Calculated properties

Q: What does DFT (PBEsol) give for a lead dopant on a tantalum site (Pb<sub>Ta</sub>) in Ta<sub>2</sub>NbN<sub>3</sub> in P6<sub>3</sub>/mmc (1 in 16)?
A: The substitution energy is 6.54 eV.